DFT results

Na2MgSn (P6_3/mmc), neutral magnesium vacancy, 32-atom supercell at +1.5% (0001) epitaxial strain; DFT (PBEsol) (remark: doubtful); net spin moment of the cell: 0.090 μB
rock-salt ZnO (Fm-3m), neutral Zn vacancy, 32-atom cell; DFT-LDA (remark: doubtful: the moment doesn't fit the electron count, so bands are partly filled on this k-mesh); net spin moment of the cell: 1.01 μB; largest spin moment on one atom: 0.068 μB
alpha-vanadium pentoxide, neutral vanadium vacancy, 28 atoms/cell; DFT (PBE); net spin moment of the cell: 1.001 μB; largest spin moment on one atom: 0.467 μB
platinum ditelluride, platinum-site indium in a sheet, 14.3% In-doped; DFT (PBEsol) (remark: doubtful); net spin moment of the cell: 0.001 μB; largest spin moment on one atom: 0.000 μB
ScPb2NbO6 (Amm2), N substituting for O (next to 2 Sc), 16.7% N; DFT (PBE); net spin moment of the cell: 0.945 μB; largest spin moment on one atom: 0.616 μB
Sc3Al2GaN6 (R3), neutral nitrogen vacancy (site 2 of 4), 24 atoms/cell; r2SCAN+D3(BJ); net spin moment of the cell: 1 μB; largest spin moment on one atom: 0.076 μB
ordered Sc0.25Al0.75N (Pm-3m), neutral aluminum vacancy, 32 atoms/cell; DFT (PBE) (remark: doubtful); net spin moment of the cell: 0.195 μB; largest spin moment on one atom: 0.041 μB
RbKAl2F8 (Cmmm), neutral F vacancy (site 3 of 3), 24-atom cell; r2SCAN+rVV10; net spin moment of the cell: 1 μB; largest spin moment on one atom: 0.026 μB
ordered Ge1.5Si1.5N4 (Pm), neutral silicon vacancy (site 2 of 3), 28 atoms/cell; DFT (r2SCAN); net spin moment of the cell: 4 μB; largest spin moment on one atom: 0.689 μB
ordered Ge0.5Si2.5N4 (R-3m), neutral silicon vacancy (4-fold site), 28 atoms/cell; DFT (PBE); net spin moment of the cell: 0.088 μB; largest spin moment on one atom: 0.034 μB
rutile NiF2 (P42/mnm), Se substituting for F, under -0.8% of biaxial strain in the (001) plane, 1 in 16; DFT (PBE); net spin moment of the cell: 1 μB; largest spin moment on one atom: 1.650 μB
indium arsenide (P3m1), indium-site manganese, 1 of 18 replaced; r2SCAN+rVV10; net spin moment of the cell: 4 μB; largest spin moment on one atom: 3.851 μB
KS (P-62m), Br substituting for S (site 2 of 2), 16.7% Br; DFT-LDA (remark: doubtful); net spin moment of the cell: 0.500 μB; largest spin moment on one atom: 0.232 μB
ordered CdS0.8Se0.2 (Cm), sulfur-site nitrogen (site 1 of 4), 1 of 12 replaced; DFT (PBEsol) (remark: doubtful); net spin moment of the cell: 0.317 μB; largest spin moment on one atom: 0.062 μB
HfS2, neutral Hf vacancy in a sheet, 36-atom cell; DFT (PBE) (remark: doubtful: the moment doesn't fit the electron count, so bands are partly filled on this k-mesh); net spin moment of the cell: 2.957 μB; largest spin moment on one atom: 0.451 μB
strontium titanate (P4/mmm), neutral oxygen vacancy (site 1 of 2), 30-atom supercell at +1.5% (001) epitaxial strain; DFT (r2SCAN) (remark: doubtful: the moment doesn't fit the electron count, so bands are partly filled on this k-mesh); net spin moment of the cell: 1.849 μB; largest spin moment on one atom: 0.181 μB